Calculated properties

Calculations on tetragonal SnZnNb14 [P4/mmm, tetragonal] with r²SCAN yield a DOS within ~0.4 eV of E_F of 1.013 states/eV per atom.
With rev-vdW-DF2, we obtain for tetragonal Al2AgNi [P4/mmm, tetragonal] a DOS within ~0.4 eV of E_F of 0.272 states/eV per atom.
With GGA-PBEsol, we obtain for a neutral vacancy on the Pd sublattice in hexagonal InPd3 [P63/mmc, hexagonal] (24-atom simulation cell) a DOS within ~0.4 eV of E_F of 0.747 states/eV per atom.
With r2SCAN-L, we obtain for hexagonal Al5Co2 [P63/mmc, hexagonal] a DOS within ~0.4 eV of E_F of 0.280 states/eV per atom.